Calculated properties

SiH₂I₂ on unpassivated NiSi(010) in Pnma notation (short axis = b), non-dissociative adsorption, θ = 0.89 nm⁻² / rev-vdW-DF2 (remark: may include a relaxation of the slab itself; partly dissociated, with a bond stretched by over 18%; the thin slab distorts; the surface is metastable, as it has a lower form; at best metastable, as a reacted form is lower in r2SCAN+rVV10) / shortest I(adsorbate)-Si(surface) bond length: 2.64 angstrom
cyclo[CH(SiI)CHCHCHCH] adsorbed on Si-terminated NbSi2(10-12) / rev-vdW-DF2 / shortest adsorbate-to-substrate I–Si bond distance: 3.08 angstrom / shortest adsorbate-to-substrate Si–Nb bond distance: 2.61 angstrom / shortest Si(adsorbate)–Si(surface) bond length: 2.65 angstrom / shortest adsorbate-to-substrate C–Si bond distance: 1.94 angstrom / shortest adsorbate-to-substrate C–Nb bond distance: 2.77 angstrom / d_I–Si of the adsorbed species: 2.61 angstrom